Computed values

diffusion of the pair of substitutional As and a vacancy on Si sites along the Σ5 (210)[001] symmetric tilt grain boundary in diamond-cubic Si, net charge 0 e
functional: HSE06
remark: not checked against measurements
energy change on moving the defect from bulk silicon to its segregation site (negative if trapped): -1.27 eV